Simulation summary

formula & system & functional & remark & result \\
\hline
subsurface interstitial F under the Cu(111) surface & the most weakly bound atom of an adsorbed layer of 5.9 F atoms/nm² (3 per cell), with the others left on the surface, most stable site up to 2.15 Å deep & rev-vdW-DF2 & a host atom moved far off its site; metastable, as a structure with another adatom moved lies lower & largest displacement of a host atom (in the cell, from all its F atoms together) 1.27 Å; strain energy of the host lattice (in the cell, from all its F atoms together) 1.60 eV \\
subsurface interstitial H under the Si-terminated hexagonal MoSi2(10-11) surface & 1.4 H atoms/nm², most stable site 2.15 to 4.3 Å deep & rev-vdW-DF2 & - & largest displacement of a host atom 0.26 Å; strain energy of the host lattice 0.31 eV \\
P(ads) on the Pt (111) facet & 2.1 P atoms per nm², energetically preferred site & rev-vdW-DF2 & - & largest displacement of a host atom 0.12 Å; strain energy of the host lattice 0.16 eV \\
the transition state for diffusion of B into the Si-terminated NiSi2(111) surface & 2.0 B atoms/nm², between its most stable site up to 2.58 Å deep and that 2.58 to 5.16 Å deep & rev-vdW-DF2 & the saddle leads to a state with a displaced host atom & largest displacement of a host atom 0.72 Å; strain energy of the host lattice 1.70 eV \\
the transition state for diffusion of N into the Si/Ti-terminated C54-TiSi2(131) surface & axes a < b < c, 1.4 N atoms/nm², between its most stable site up to 2.15 Å deep and that 2.15 to 4.3 Å deep & rev-vdW-DF2 & - & largest displacement of a host atom 0.33 Å; strain energy of the host lattice 0.87 eV \\
transition state for diffusion of O into the stepped Ru(10-15) surface & 14.8 at./nm² of adsorbed O (15 per simulation cell), path linking the weakest-bound atom's most stable surface and subsurface (to 2.15 Å depth) sites, others as surface spectators & rev-vdW-DF2 & the highest saddle may be that of a move along the surface & largest displacement of a host atom (in the cell, from all its O atoms together) 1.51 Å; strain energy of the host lattice (in the cell, from all its O atoms together) 4.58 eV \\
subsurface interstitial O under the ferromagnetic Ni(111) surface & the most weakly bound atom of an adsorbed layer of 4.2 O atoms/nm² (2 per cell), with the others left on the surface, most stable site 2.15 to 4.3 Å deep & rev-vdW-DF2 & - & largest displacement of a host atom (in the cell, from all its O atoms together) 0.29 Å; strain energy of the host lattice (in the cell, from all its O atoms together) 0.98 eV \\
transition state of carbon in-diffusion at the (111) surface of molybdenum & 1.9 C atoms per nm², between the lowest-energy site up to 2.15 Å below the surface and the lowest-energy site 2.15–4.3 Å below it & rev-vdW-DF2 & - & largest displacement of a host atom 0.38 Å; strain energy of the host lattice 1.76 eV \\
H(ads) on the W (110) facet & hydrogen overlayer of 10.5 atoms/nm² (6 per cell), most loosely bound atom at its most stable binding site, others left adsorbed & rev-vdW-DF2 & - & largest displacement of a host atom (in the cell, from all its H atoms together) 0.07 Å; strain energy of the host lattice (in the cell, from all its H atoms together) 0.08 eV \\
saddle point for O migration into the Si/Ti-terminated (0001) surface of Ti5Si3 & 2.1 O atoms per nm², between the lowest-energy site up to 2.15 Å below the surface and the lowest-energy site 2.15–4.3 Å below it & rev-vdW-DF2 & - & largest displacement of a host atom 0.66 Å; strain energy of the host lattice 1.00 eV \\
saddle point for N migration into the Al/Ni-terminated (110) surface of NiAl & 10.0 at./nm² of adsorbed N (7 per simulation cell), path linking the weakest-bound atom's most stable surface and subsurface (to 2.15 Å depth) sites, others as surface spectators & rev-vdW-DF2 & the layer reconstructs the surface, and other reconstructions may be lower & largest displacement of a host atom (in the cell, from all its N atoms together) 2.11 Å; strain energy of the host lattice (in the cell, from all its N atoms together) 7.27 eV \\
atomic Si on the Al-terminated γ-TiAl(110) surface & indices of the four-atom cell, 1.5 Si atoms/nm², most stable site & rev-vdW-DF2 & metastable, as a structure with a displaced host atom lies lower & largest displacement of a host atom 0.19 Å; strain energy of the host lattice 0.20 eV \\